{"compound": "ScCuBa2O4", "space_group": "P4/mmm, No. 123", "system": "(101)-oriented surface", "method": "DFT (r2SCAN)", "ionization potential [eV]": 3.1}
{"compound": "YCrB2O6", "space_group": "R-3, No. 148", "system": "(10-14)-oriented surface", "method": "r²SCAN+U", "ionization potential [eV]": 6.1}